{"formula": "NiZnSe₂", "sg": "R3̄m", "case": "biaxial ε∥ = -0.8%, (0001) plane", "xc": "DFT (PBEsol)", "average volume per atom [A^3/atom]": 16}
{"formula": "AgCuBr₂", "sg": "R3m", "case": "under uniaxial strain of +0.75% in the [0001] direction", "xc": "revPBE", "average volume per atom [A^3/atom]": 29}
{"formula": "InSbPAs", "sg": "Pmm2", "case": "biaxial ε∥ = -1.5%, (010) plane", "xc": "DFT (PBE)", "average volume per atom [A^3/atom]": 24}
{"formula": "Mo3ReS8", "sg": "Imm2", "case": "-0.5% biaxial strain in the (010) plane", "xc": "GFN1-xTB (tight binding)", "remark": "doubtful: it relaxed to a cell whose proportions differ from the given one's by over 8%", "calculated band gap [eV]": 0.0}